DFT results

compound  space group  system  functional  result
Cs2Mo3As3 (cesium molybdenum arsenide)  P-6m2  Al_As defect (site 2 of 2), 1 in every 12 substituted  DFT-HSE06  density of states within about 0.4 eV of the Fermi level 0.383 states/eV per atom
TaCo2Ni intermetallic  P4/mmm  v_Ni^× defect, 32-atom host supercell  DFT-r2SCAN  density of states within about 0.4 eV of the Fermi level 0.423 states/eV per atom; spin polarisation near the Fermi level -62.45 %; net spin moment of the cell 6.864 μB; largest spin moment on one atom 0.671 μB
Fe2PtPdSi2 (iron platinum palladium silicide)  P4mm  Os_Fe defect, 1 in every 8 substituted  DFT-r2SCAN  density of states within about 0.4 eV of the Fermi level 0.466 states/eV per atom; spin polarisation near the Fermi level -59.17 %; net spin moment of the cell 15.66 μB; largest spin moment on one atom 2.502 μB
Hf3Si2 (hafnium silicide)  P4/mbm  Mo_Si defect, 1 in every 12 substituted  HISS  density of states within about 0.4 eV of the Fermi level 0.430 states/eV per atom
CuRhAl3  P3m1  -  DFT-r2SCAN  density of states within about 0.4 eV of the Fermi level 0.227 states/eV per atom; energy of mixing from Cu2Al3 and Rh2Al3 in the P-3m1 structure -108.6 meV/atom
Ca2RhAl3 intermetallic  R-3m  -  BLYP  density of states within about 0.4 eV of the Fermi level 0.523 states/eV per atom
Sr2Cu3O5 (strontium copper oxide)  Cmmm  In_Cu defect (site 1 of 2), 1 in every 12 substituted  GAM  density of states within about 0.4 eV of the Fermi level 0.222 states/eV per atom
Mg4Sc3Ag intermetallic  P4/mmm  Cd_Sc defect (14-fold site), 1 in every 12 substituted  DFT-HSE06  density of states within about 0.4 eV of the Fermi level 0.558 states/eV per atom
W3Mo  C2/m  neutral W vacancy (site 2 of 3), 32-atom cell  DFT-HSE06  density of states within about 0.4 eV of the Fermi level 0.388 states/eV per atom
Zr3Ti3CoSe2  P31m  neutral Co-on-Zr antisite, 27-atom cell  DFT-HSE06  density of states within about 0.4 eV of the Fermi level 0.548 states/eV per atom
A15 Nb3Ir  -  -  WC  density of states within about 0.4 eV of the Fermi level 0.770 states/eV per atom
Ni2AgCuIn8 intermetallic  P422  -  AM05  density of states within about 0.4 eV of the Fermi level 0.450 states/eV per atom